DFT results

Calculations on Zr8Zn (I4/mmm) with r²SCAN yield a colour CIELAB (L*) of 79, a colour CIELAB (a*) of 6, a colour CIELAB (b*) of 1 and a colour CIELAB (C*) of 6.